We ran GGA-PBEsol on an isolated sheet of CuSnO2 (remark: without LO-TO splitting) and found that its highest phonon wavenumber at q = 0 (without LO–TO splitting) is 573 cm^-1.